Ni4 Pt1 Zn5 in No. 123 was studied in r2SCAN meta-GGA, where its Ni 3d contribution to N(E<sub>F</sub>) in states per eV per Ni atom equals 0.34, its Pt 5d contribution to N(E<sub>F</sub>) in states per eV per Pt atom equals 0.14 and its Zn 3d contribution to N(E<sub>F</sub>) in states per eV per Zn atom equals 0.009. Within r2SCAN meta-GGA, La4Co3Ni in Pmm2 is found to have a La 5d contribution to N(E<sub>F</sub>) in states per eV per La atom of 0.63, a La 4f contribution to N(E<sub>F</sub>) in states per eV per La atom of 0.059, a Co 3d contribution to N(E<sub>F</sub>) in states per eV per Co atom of 0.40 and a Ni 3d contribution to N(E<sub>F</sub>) in states per eV per Ni atom of 0.32. Y3CrB7 in Cmcm was studied in r2SCAN meta-GGA, where its Y 4d contribution to N(E<sub>F</sub>) in states per eV per Y atom equals 0.32, its Cr 3d contribution to N(E<sub>F</sub>) in states per eV per Cr atom equals 0.39 and its B 2p contribution to N(E<sub>F</sub>) in states per eV per B atom equals 0.079. Within r2SCAN meta-GGA, Pd2 Zn5 in No. 127 is found to have a Pd 4d contribution to N(E<sub>F</sub>) in states per eV per Pd atom of 0.24 and a Zn 3d contribution to N(E<sub>F</sub>) in states per eV per Zn atom of 0.006.